Calculated properties

Task: estimate the HSE06 + SOC result for p-type carriers in SrTiSi2O7 (Cmcm, #63).
Answer: Seebeck coefficient at 900 K (doping 1e+18 per cm³) 750 μV/K, Seebeck coefficient at 900 K (doping 1e+19 per cm³) 552 μV/K, Seebeck coefficient at 900 K (doping 1e+20 per cm³) 353 μV/K and Seebeck coefficient at 900 K (doping 1e+21 per cm³) 157 μV/K

Q: What does r2SCAN + SOC give for AgMgGaSe3 (Cm, #8) (remark: The undoped crystal's own electrons and holes change the coefficient by 10 μV/K or more up to 10¹⁹ per cm³ at 900 K, and the second set's often at heavier doping and lower temperature too. Those values hang on the gap, and on giving electrons and holes the same relaxation time. r2SCAN usually makes a gap too narrow. HSE06 gives these bands a gap of 1.30 eV)?
A: The undoped carriers of each sign (600 K) is 1.8e+16 per cm³ and the undoped carriers of each sign (900 K) is 4.1e+17 per cm³.

Task: estimate the r2SCAN+rVV10 and r2SCAN result for Ba4Bi2O (I4mm).
Answer: strongest infrared line 201 cm-1, strongest infrared line's intensity 1524 km/mol, total infrared intensity 2839 km/mol and highest polar longitudinal frequency 244 cm-1

Q: What does HSE06 + SOC give for electrons in the conduction band of calcium niobium oxynitride (Pmc21, #26)?
A: The highest power factor over relaxation time (300 K) is 19 ×10¹⁰ W/(m K² s), the highest power factor over relaxation time (600 K) is 44 ×10¹⁰ W/(m K² s) and the highest power factor over relaxation time (900 K) is 63 ×10¹⁰ W/(m K² s).

Task: estimate the r2SCAN + SOC result for electrons in orthorhombic LaYO3 (Pnma).
Answer: Seebeck coefficient at 600 K (doping 1e+18 per cm³) -774 μV/K, Seebeck coefficient at 600 K (doping 1e+19 per cm³) -576 μV/K, Seebeck coefficient at 600 K (doping 1e+20 per cm³) -380 μV/K and Seebeck coefficient at 600 K (doping 1e+21 per cm³) -196 μV/K

Q: What does DFT-r2SCAN give for copper(I) phosphate (P-3m1, #164)?
A: The isochoric specific heat at 298 K is 0.526 J/(g K).

Task: estimate the DFT-r2SCAN result for CdBe2Se3 (Fdd2, #43).
Answer: isochoric specific heat at 298 K 0.353 J/(g K)

Q: What does DFT-r2SCAN give for CaSF (Cmce, #64)?
A: The mean phonon frequency (Ca) is 196 cm-1, the mean phonon frequency (S) is 238 cm-1 and the mean phonon frequency (F) is 245 cm-1.